Computed values

Compound	Space group	System	Functional	Remark	Result
Ga6TeSe5	-	free-standing 2D crystal	revPBE	doubtful: it includes the strain energy of another functional's geometry	energy of mixing from GaTe and GaSe as such sheets 5.739 meV/atom
Hf4TiCN4	Cm	neutral C-on-N antisite (site 4 of 4), 30-atom cell, from the pure elements	PET-MAD-S 1.6 (machine-learned potential)	-	formation energy 1.42 eV
CdZnO2	P3m1, trigonal	-	GGA-PBEsol	-	volume 13.9 Å³ per atom
(10-10)-oriented PdNi2 surface	P-3m1, trigonal	11.4-Å-thick slab	r²SCAN	-	net magnetic moment 0.63 μB per atom
WMoGeSi3	Amm2, orthorhombic	-	r²SCAN	-	formation energy -0.26 eV per atom
AuCuSn2	P3m1, trigonal	In_Sn center (site 1 of 6), 16.7% In doping	GGA-PBEsol	-	density of states within about 0.4 eV of the Fermi level 0.336 states/eV per atom
(0001)-oriented ferric oxide surface	R-3c, rhombohedral	6.6-Å-thick slab	GGA-PBE	-	density of states within about 0.2 eV of the Fermi level 0.779 states/eV per atom; spin polarisation near the Fermi level -99.04 %; largest spin moment on one atom 3.567 μB
CoAl3	P4/mmm	neutral Al vacancy (13-fold site), 32-atom cell	SCAN	-	density of states within about 0.4 eV of the Fermi level 0.445 states/eV per atom
(100)-oriented Na2HgO2 surface	I4/mmm, tetragonal	5.2-Å-thick slab	GGA-PBE	-	mean distance to the nearest neighbour 2.068 Å; distance between the film's outermost nuclei 3.742 Å; shortest distance between two atoms 1.985 Å
(100)-oriented ZrPtSi2 surface	Pmn2_1, orthorhombic	4.1-Å-thick slab	GGA-PBE	-	calculated band gap 0.00 eV
(11-20)-oriented GaBP2 surface	R3m, rhombohedral	7.0-Å-thick slab	HSE06@PBE	-	calculated smallest direct gap 1.831 eV
(010)-oriented magnesium germanium phosphide surface	Pna2_1, orthorhombic	4.1-Å-thick slab	GGA-PBE	-	surface energy 0.53 J/m²
magnesium chloride	P4_2/mnm, tetragonal	Vac_Mg⁰ center, biaxially strained by -1% in the (001) plane, cell of 24 atoms	PW91	doubtful: the moment doesn't fit the electron count, so bands are partly filled on this k-mesh	net spin moment of the cell 1.708 μB; largest spin moment on one atom 0.223 μB
Sc2AlN3	Immm, orthorhombic	Pb_Sc center, 1 out of 10	PET-OMAD-S (machine-learned potential)	-	substitution energy 7.47 eV
Hf2ZrCN2	I4mm, tetragonal	-	SevenNet-0 (machine-learned potential)	-	lowest optical phonon at the zone centre (negative if imaginary) 92.36 cm⁻¹
Sn3SeS5	R3	sheet, 2 layers	PBE+D3(BJ)	-	cleavage energy 0.34 J/m²
GaAlAs2	Pmc2_1, orthorhombic	Vac_Al⁰ center, calculated in a cell of 32 atoms	GGA-PBE	-	mean outward shift of the defect site's first shell of neighbours -0.238 Å; largest shift of a host atom 0.259 Å
Sn3GeO8	Pmmm, orthorhombic	Bi_Sn center (site 3 of 3), 1 out of 6	GGA-PBEsol	-	lattice constant a 3.183 Å; lattice constant b 6.672 Å; lattice constant c 6.760 Å; mean distance from the doped site to its 6 nearest neighbours 2.173 Å; change in volume per atom 3.482 %
CdZnSeTe	R3m	(11-20) surface, 19.7 Å film	r²SCAN	doubtful: it includes the strain energy of another functional's geometry	surface energy 0.34 J/m²
marcasite-type RuAs2	Pnnm	neutral Ru vacancy, 24-atom cell, Ru-rich	rSCAN	doubtful: it includes the strain energy of another functional's geometry	formation energy 3.29 eV
(110)-oriented B1 strontium telluride surface	-	14.0-Å-thick slab	GGA-PBEsol	-	mean distance to the nearest neighbour 3.239 Å; distance between the film's outermost nuclei 11.83 Å; shortest distance between two atoms 3.184 Å
CuNiZn2Al8	P422	-	GGA-PBEsol	-	density 4.352 g/cm³; mean distance to the nearest neighbour 2.503 Å; lattice constant a 6.084 Å; lattice constant c 4.833 Å; mean distance from Ni to its 10 nearest neighbours 2.521 Å; mean distance from Cu to its 10 nearest neighbours 2.600 Å
TiSTe	-	Vac_Ti⁰ center in a sheet, with +3% equibiaxial in-plane strain applied to a 36-atom cell	AM05	doubtful	density of states within about 0.4 eV of the Fermi level 0.300 states/eV per atom
(11-20)-oriented RuNi surface	R-3m, rhombohedral	7.8-Å-thick slab	r²SCAN	-	surface energy 2.75 J/m²